Computed values

Calculations on the reaction OH* + CF3COOH → O2CCF3* + H2O on amorphous SiO$_2$ film surface with an areal OH density of 4.1/nm² (surface cell area 1.45 nm², p = 10 Pa) with transition-state theory on optB88-vdW//r²SCAN+rVV10 (remark: r2SCAN+rVV10 missed its lab check on sticking probabilities; one patch of a glass that a learned potential made; the slab has a lower form) yield an Arrhenius parameter E$_a$ for the rate constant from the adsorbed state at 250 °C of 1.12 eV, a log10 of the rate constant from the adsorbed state in s⁻¹ at 250 °C of 0.8, a log10(k$_{rev}$/s⁻¹) at 250 °C of 4.7 and a lg of the reactive collision probability at the surface at 250 °C of -7.3.